Simulation summary

Within PBEsol+U, CdZnSn4O10 [Amm2] (using the MgZnSn4O10 cell parameters) is found to have an electron effective mass of 0.21 electron masses.
Within PBE, zirconium disulfide [P63mc] is found to have an electron effective mass of 0.66 electron masses.